{"compound": "TcPt₃", "space_group": "R3̄m", "method": "DFT-r2SCAN", "bulk modulus K [GPa]": 281}
{"compound": "CsSc₂W₆Si₆N₁₈", "space_group": "C2/m", "method": "DFT-r2SCAN", "bulk modulus K [GPa]": 83}
{"compound": "Ti16NbRu15", "space_group": "Fm-3m", "system": "(111) surface", "method": "DFT-r2SCAN", "γ_surf [J/m2]": 2.87}
{"compound": "Zr₄Zn₂O", "space_group": "C2/m", "method": "DFT-r2SCAN", "V/N [A^3/atom]": 17.6}
{"compound": "AuSb16F47", "space_group": "Cm", "method": "optB86b-vdW", "magnetization M [μB per atom]": 0.00}
{"compound": "Na₄CaPd₁₅", "space_group": "P4/mmm", "method": "DFT-r2SCAN", "formation enthalpy [eV/atom]": -0.12}
{"compound": "Tl2Si4O9", "space_group": "P63/m", "method": "DFT-r2SCAN", "EST (hole) [eV]": 0.50, "hole polaron level above the VBM [eV]": 1.81}
{"compound": "D03 Fe₃Co", "space_group": "Fm3̄m", "system": "(211) face", "method": "DFT-r2SCAN", "electron work function [eV]": 4.21}
{"compound": "LiMgCuAl", "space_group": "I4̄m2", "method": "DFT-r2SCAN", "magnetization M [μB per atom]": 0.00}
{"compound": "CoTeSe", "space_group": "P2₁3", "method": "DFT-r2SCAN", "largest local moment [Bohr magnetons]": 1.14, "μ_0M_s [T]": 0.20, "modulus of the electron spin polarization P(EF) [%]": 94, "energetic preference for ferromagnetism over the lowest-lying alternative ordering [meV per magnetic atom]": 103}
{"compound": "CsPtGa₂", "space_group": "R3̄m", "method": "DFT-r2SCAN", "bulk modulus K [GPa]": 44}
{"compound": "YHfIr₂", "space_group": "Fm3̄m", "method": "DFT-r2SCAN", "calculated VBM–CBM gap [eV]": 0.00}